Task: estimate the HSE06 on r2SCAN geometries result for an O atom (bonded to 1 In, 2 Ga and 1 Zn; 3.92 Å from the defect) at interstitial H (charge -1; as a hydroxyl; nearest metals Ga at 2.4 Å, In at 2.6 Å, In at 2.6 Å, Zn at 3.0 Å and Ga at 3.2 Å) in amorphous InGaZnO4 (cooled at 270 K/ps) (remark: such values missed their lab check; a learned potential made the glass; it may ionize in a larger cell; metals trap two of the electrons, and in HSE06 such forms are almost never as stable as charge +1; includes a lasting rearrangement of the glass).
Answer: oxygen-17 quadrupolar coupling C_Q -2.68 MHz

Q: What does r2SCAN with semicore states give for an O atom (bonded to 1 In, 1 Ga and 2 Zn at 1.97 to 2.17 Å) in amorphous phase of In-Ga-Zn-O with 2:1:3 cation stoichiometry (pristine, quenched model 1) (remark: such values missed their lab check; a learned potential made the glass)?
A: The oxygen-17 quadrupolar coupling C_Q is -3.14 MHz.

Q: What does LAK on r2SCAN geometries give for an O atom (bonded to 2 In and 2 Zn; 3.65 Å from the defect) at an O vacancy (charge +2; the missing O was bonded to 3 In and 1 Zn; nearest metals In at 2.4 Å, In at 2.5 Å, In at 2.6 Å, Zn at 2.8 Å and In at 3.5 Å) in amorphous In-Ga-Zn oxide (In:Ga:Zn = 3:1:2) (remark: such values missed their lab check; a learned potential made the glass)?
A: The oxygen-17 quadrupolar coupling C_Q is -2.32 MHz.

Task: estimate the HSE06 on r2SCAN geometries result for an O atom (bonded to 3 Ga; to 4 Ga without the defect; 2.64 Å from the defect) at an O vacancy holding two H (charge +2; as one H on metal and a hydroxyl; the missing O was bonded to 3 Ga; nearest metals Ga at 1.8 Å, Ga at 2.4 Å, Ga at 2.8 Å, Ga at 2.9 Å and Ga at 3.1 Å) in amorphous phase of In-Ga-Zn-O with 1:4:1 cation stoichiometry (remark: such values missed their lab check; a learned potential made the glass).
Answer: oxygen-17 quadrupolar coupling C_Q -2.60 MHz

Task: estimate the HSE06 on r2SCAN geometries result for an O atom (bonded to 1 Ga and 2 Zn; 3.45 Å from the defect) at an O vacancy holding one H (charge +1; as H on metal; the missing O was bonded to 2 Ga and 2 Zn; nearest metals Ga at 1.8 Å, Zn at 2.0 Å, Ga at 2.5 Å, Zn at 2.7 Å and Zn at 2.9 Å) in amorphous Ga-Zn-O with Ga:Zn = 1:1 (remark: such values missed their lab check; a learned potential made the glass).
Answer: oxygen-17 quadrupolar coupling C_Q 4.94 MHz

Q: What does r2SCAN with semicore states give for an O atom (bonded to 1 In and 2 Ga at 1.81 to 2.12 Å) in amorphous phase of In-Ga-Zn-O with 2:3:1 cation stoichiometry (pristine, quenched model 1) (remark: such values missed their lab check; a learned potential made the glass)?
A: The oxygen-17 quadrupolar coupling C_Q is 5.02 MHz.

Task: estimate the LAK on r2SCAN geometries result for an O atom (neighbours Zn at 2.00 Å (which has 4 O), In at 2.10 Å (5 O), In at 2.11 Å (6 O), Zn at 2.13 Å (4 O); 2.59 Å from the defect) at an O vacancy (charge 0; the missing O was bonded to 2 In and 2 Zn; nearest metals In at 1.4 Å, Zn at 2.2 Å, Zn at 2.6 Å, Zn at 2.6 Å and In at 2.7 Å) in amorphous phase of In-Ga-Zn-O with 5:1:6 cation stoichiometry (remark: such values missed their lab check; a learned potential made the glass).
Answer: oxygen-17 quadrupolar coupling C_Q 1.66 MHz and η_Q 0.44

Q: What does HSE06 on r2SCAN geometries give for an O atom (bonded to 1 Ga and 2 Zn; 3.01 Å from the defect) at an O vacancy (charge +2; the missing O was bonded to 1 Ga and 2 Zn; nearest metals Ga at 1.8 Å, Zn at 2.6 Å, Zn at 3.0 Å, Zn at 3.3 Å and Zn at 3.5 Å) in amorphous phase of In-Ga-Zn-O with 1:3:6 cation stoichiometry (remark: such values missed their lab check; a learned potential made the glass; includes a lasting rearrangement of the glass)?
A: The oxygen-17 quadrupolar coupling C_Q is 5.43 MHz.

Task: estimate the HSE06 on r2SCAN geometries result for an O atom (bonded to 4 In at 2.10 to 2.37 Å) in amorphous phase of In-Ga-Zn-O with 3:1:1 cation stoichiometry (pristine, quenched model 3) (remark: such values missed their lab check; a learned potential made the glass).
Answer: oxygen-17 quadrupolar coupling C_Q 2.00 MHz

Task: estimate the LAK on r2SCAN geometries result for an O atom (bonded to 3 In and 1 Zn; 3.11 Å from the defect) at an O vacancy (charge +2; the missing O was bonded to 3 In and 1 Zn; nearest metals Zn at 1.9 Å, In at 2.3 Å, In at 2.6 Å, In at 2.7 Å and In at 3.2 Å) in amorphous In-Zn-O with In:Zn = 2:1 (remark: such values missed their lab check; a learned potential made the glass).
Answer: oxygen-17 quadrupolar coupling C_Q -2.33 MHz

Q: What does r2SCAN give for an O atom (bonded to 3 In and 1 Zn; 3.06 Å from the defect) at interstitial H (charge -1; as a hydroxyl; nearest metals Zn at 2.4 Å, Zn at 2.5 Å, In at 2.7 Å, In at 2.7 Å and In at 3.5 Å) in amorphous In-Zn-O with In:Zn = 5:1 (remark: such values missed their lab check; a learned potential made the glass; it may ionize in a larger cell; metals trap two of the electrons, and in HSE06 such forms are almost never as stable as charge +1; includes a lasting rearrangement of the glass; the sign means little, as η is near 1)?
A: The oxygen-17 quadrupolar coupling C_Q is -3.07 MHz and the η_Q is 0.92.

Q: What does r2SCAN give for an O atom (bonded to 3 In and 1 Zn; 3.50 Å from the defect) at an O vacancy (charge +2; the missing O was bonded to 2 In, 1 Ga and 1 Zn; nearest metals Zn at 2.2 Å, Ga at 2.4 Å, In at 2.4 Å, In at 2.6 Å and Zn at 3.5 Å) in amorphous phase of In-Ga-Zn-O with 2:1:1 cation stoichiometry (remark: such values missed their lab check; a learned potential made the glass; the sign means little, as η is near 1)?
A: The oxygen-17 quadrupolar coupling C_Q is 1.49 MHz and the η_Q is 0.97.

Q: What does r2SCAN give for an O atom (bonded to 3 In and 1 Ga at 1.94 to 2.34 Å) in amorphous phase of In-Ga-Zn-O with 2:2:1 cation stoichiometry (pristine, quenched model 7) (remark: such values missed their lab check; a learned potential made the glass)?
A: The oxygen-17 quadrupolar coupling C_Q is -2.69 MHz and the η_Q is 0.79.

Q: What does LAK on r2SCAN geometries give for an O atom (bonded to 2 Ga; to 1 In and 2 Ga without the defect; 2.54 Å from the defect) at interstitial H (charge -1; as a hydroxyl; nearest metals Ga at 2.4 Å, Ga at 2.4 Å, In at 2.6 Å, In at 2.6 Å and Ga at 3.0 Å) in amorphous phase of In-Ga-Zn-O with 1:3:2 cation stoichiometry (remark: such values missed their lab check; a learned potential made the glass; it may ionize in a larger cell; metals trap two of the electrons, and in HSE06 such forms are almost never as stable as charge +1)?
A: The oxygen-17 quadrupolar coupling C_Q is -4.08 MHz.

Task: estimate the r2SCAN result for an O atom (bonded to 1 In and 3 Zn; 4.00 Å from the defect) at an O vacancy (charge +2; the missing O was bonded to 2 In and 2 Zn; nearest metals In at 1.8 Å, Zn at 2.2 Å, Zn at 2.5 Å, In at 2.9 Å and Zn at 3.2 Å) in amorphous In-Zn-O with In:Zn = 1:5 (remark: such values missed their lab check; a learned potential made the glass).
Answer: oxygen-17 quadrupolar coupling C_Q 1.26 MHz and η_Q 0.52

Task: estimate the HSE06 on r2SCAN geometries result for an O atom (bonded to 3 Ga; 2.87 Å from the defect) at an O vacancy (charge 0; the missing O was bonded to 3 Ga; nearest metals Ga at 1.5 Å, Ga at 1.7 Å, Ga at 2.2 Å, Ga at 3.3 Å and Ga at 3.5 Å) in a-Ga2O3 (remark: such values missed their lab check; a learned potential made the glass).
Answer: oxygen-17 quadrupolar coupling C_Q 5.18 MHz